First-principles data

DFT-r2SCAN run on Cu2ZrO5 [P2_1/c, no. 14] finished: magnetic moment per atom = 0.00 μB/atom
r2SCAN+U run on ZrTiO3 [Cc, no. 9] finished: energy above the convex hull of competing phases = 75 meV atom⁻¹
DFT-r2SCAN run on CrIrSi2 [P2_1, no. 4] finished: magnetic moment per atom = 0.25 μB/atom
a learned potential, on a structure that the potential relaxed and DFT didn't run on TaRuCu [Pnma] finished: volume after relaxation with a machine-learning interatomic potential instead of DFT = 14.47 Å^3/atom, MLIP formation energy (MLIP-relaxed structure, no DFT relaxation) = -0.113 eV/atom, ML-potential decomposition energy (negative if stable, structure relaxed by the potential and not by DFT) = 151 meV atom⁻¹